Computed values

Compound, Symmetry, Case, Method, Result
SnGe3, P63mc, -, GFN1-xTB (tight binding), minimum optical phonon frequency ω_min at the Γ point (imaginary modes negative) 26.89 1/cm
SiGe2N4, P21/m, +3% biaxial strain in the (010) plane, DFT-PBEsol, cell volume per atom 12 Å^3/atom